r²SCAN predicts that LaCo₂B₂ [I4/mmm] has a net magnetic moment μ of 0.00 μB/atom.
r²SCAN gives HfCrB₄ [Pbam] (remark: the magnetic order is undecided) a net magnetic moment μ of 0.20 μB/atom.